Calculated properties

The (10-1) surface of ScZr5N6 (space group C2/m) was studied in learned potential, on a structure that it relaxed and DFT didn't, where its MLIP adsorption energy of CO at the MLIP-relaxed geometry, without DFT relaxation equals -0.63 eV.